Simulation summary

r2SCAN+rVV10 predicts that Fm-3m ZrB12(100) on P63mc AlN(11-20) (remark: this method failed a lab check: work of separation) has a W_sep of 3.51 J/m2.
r2SCAN+rVV10 gives Ho2O2Se(0001) [P-3m1] on top of GaN(0001)A [P63mc] a W_sep of 2.53 J/m2, a shortest interfacial contact distance of 1.93 angstrom and a dipole-induced potential shift at the interface of 0.626 eV.